- tetragonal ZnAg₂O₂ [No. 92], temperature: 900, bands: hse06, carriers: electrons, doping: 19: perturbation theory (r2SCAN) ε∞ (AMSET input) 6.8
- brownmillerite In₂Sr₂O₅ [No. 46]: r²SCAN formation energy from the elements -2.36 eV/atom